Simulation summary

Task: estimate the LDA result for oxygen-site fluorine (next to 2 Ge) in YAlGeO₅ (No. 55) (1 in 20) (remark: doubtful: it includes the strain energy of another functional's geometry).
Answer: substitutional energy 1.71 eV